Calculated properties

Zn2V3MnO8 (C2/m), neutral O vacancy (site 3 of 3), 28-atom cell by DFT-PBEsol → mean outward shift of the defect site's first shell of neighbours -0.224 Å, largest shift of a host atom 0.490 Å
ScCuSnSe2Te (Cmcm, No. 63) by SCAN+rVV10 → density of states within about 0.4 eV of the Fermi level 0.096 states/eV per atom